Computed values

## L12 TiPd3, Zn_Pd, 1 in 24
DFT-r2SCAN results
substitution energy E_sub: 1.04 eV

## monoclinic RbKAuSb (P21/m), Ca_Rb, 1 in 8
AM05 results
remark: doubtful: it includes the strain energy of another functional's geometry
substitution energy E_sub: 0.55 eV

## MgTi2O4 (I41/amd), Pb substituting for Ti, 1 in 8
optPBE-vdW results
remark: doubtful: it includes the strain energy of another functional's geometry
substitution energy E_sub: 5.33 eV

## triclinic SrLaGa2 (P-1), Ge_Ga (8-fold site), 1 in 16
DFT-PBEsol results
substitution energy E_sub: -0.61 eV

## monoclinic CdZn2Se3 (Cc), I_Se (site 3 of 3), 1 in 18
r2SCAN+D3(BJ) results
remark: doubtful: it includes the strain energy of another functional's geometry
substitution energy E_sub: 1.85 eV

## tetragonal HfZrCN (I-4m2), B_C, 1 in 8
mBEEF results
remark: doubtful: it includes the strain energy of another functional's geometry
substitution energy E_sub: 0.88 eV

## CuAu-ordered CuInS2 (P-4m2), P substituting for S, 1 in 16
SevenNet-l3i5+D3(BJ) (machine-learned potential) results
substitution energy E_sub: 1.08 eV

## monoclinic Ni6Sn7Bi (Pm), Pb_Sn (site 5 of 7), 1 in 14
PET-OMAD-S (machine-learned potential) results
substitution energy E_sub: 0.68 eV

## triclinic RaI4 (P-1), Br_I (site 2 of 4), 1 in 24
DFT-r2SCAN results
substitution energy E_sub: -0.43 eV

## Cd3ZnS2Te2 (Pm), As substituting for S (next to 4 Cd), 1 in 8
DFT-HSE06 results
remark: doubtful: it includes the strain energy of another functional's geometry
substitution energy E_sub: 2.33 eV

## tetragonal VCo3Si5 (I-4m2), Ni_Co (next to 8 Si), 1 in 12
AM05 results
remark: doubtful: it includes the strain energy of another functional's geometry
substitution energy E_sub: -0.04 eV

## rhombohedral ZnInPS (R3m), Ag_Zn, 1 in 7
r2SCAN+D3(BJ)-ATM results
substitution energy E_sub: 1.81 eV

## A15 V3Pt (Pm-3n), Pb substituting for V, 1 in 24
DFT-PBEsol results
substitution energy E_sub: 2.18 eV

## trigonal Ti3Mn8Ga (P3m1), Hf_Ti (next to 12 Mn and 4 Ti), 1 in 9
MS-B86bl results
remark: doubtful: it includes the strain energy of another functional's geometry
substitution energy E_sub: 0.20 eV

## MgGeSn2O6 (R3), Bi substituting for Sn (site 1 of 2), 1 in 8
DFT-r2SCAN results
substitution energy E_sub: 1.42 eV

## tetragonal CsV2S2O (P4/mmm), Mn_V, 1 in 8
r2SCAN+rVV10 results
remark: doubtful: it includes the strain energy of another functional's geometry
substitution energy E_sub: 0.82 eV

## tetragonal NbPt12Zn3 (P4/mmm), Ag_Pt (site 1 of 5), 1 in 24
PET-MAD-S 1.6 (machine-learned potential) results
substitution energy E_sub: 1.60 eV

## cubic perovskite CsMnCl3, Bi_Mn, 1 in 8
DFT (LDA) results
remark: doubtful: it includes the strain energy of another functional's geometry
substitution energy E_sub: 1.82 eV

## orthorhombic Ta7Nb5 (Cmmm), Ti_Nb (site 3 of 3), 1 in 10
DFT-HSE06 results
substitution energy E_sub: 0.25 eV

## orthorhombic ordered Sn0.375Ge0.375Si0.25 (Pmm2), Pb_Sn (next to 4 Si), 1 in 12
DFT-HSE06 results
substitution energy E_sub: 0.64 eV

## cubic Ni3Si (Pm-3m), Be_Ni, 1 in 24
DFT-r2SCAN results
substitution energy E_sub: -0.25 eV

## CdS (R3m), P substituting for S (site 3 of 3), 1 in 12
DFT-r2SCAN results
substitution energy E_sub: 2.59 eV

## tetragonal Mg2TiO4 (P4122), Te_Ti, 1 in 4
DFT-HSE06 results
remark: doubtful: two programs disagree under PBEsol
substitution energy E_sub: 8.31 eV

## Rh3Sn (I4/mmm), Bi substituting for Sn, 1 in 8
r2SCAN-L results
remark: doubtful: it includes the strain energy of another functional's geometry
substitution energy E_sub: 1.27 eV

## zinc-blende GaP (F-43m), Br substituting for P, 1 in 16
r2SCAN+SOC results
remark: doubtful: it includes the strain energy of another functional's geometry
substitution energy E_sub: 2.79 eV

## monoclinic Cu2SiS3, B_Si, 1 in 6
r2SCAN+SOC results
remark: doubtful: it includes the strain energy of another functional's geometry
substitution energy E_sub: 0.85 eV

## Ta4AlSi (I422), Ti substituting for Ta, 1 in 16
DFT-HSE06 results
substitution energy E_sub: -0.13 eV

## orthorhombic Cu3SbS4 (Pmn21), Pb_Cu (site 1 of 2), 1 in 12
DFT-PBEsol results
substitution energy E_sub: 0.39 eV

## L12 Pt3Ag (Pm-3m), Fe_Pt, 1 in 24
r2SCAN-L results
remark: doubtful: it includes the strain energy of another functional's geometry
substitution energy E_sub: -0.08 eV

## rhombohedral SrSnO3 (R-3c), Pb_Sn, 1 in 8
DFT-r2SCAN results
substitution energy E_sub: 2.96 eV

## monoclinic ordered W0.5Mo0.5STe (P21/m), Sb_Mo, 1 in 4
optB88-vdW results
remark: doubtful: it includes the strain energy of another functional's geometry
substitution energy E_sub: 3.91 eV

## rhombohedral Al4Hf2ZrC6 (R3m), Si_C (site 2 of 6), 1 in 24
DFT-PBEsol results
remark: doubtful
substitution energy E_sub: 3.07 eV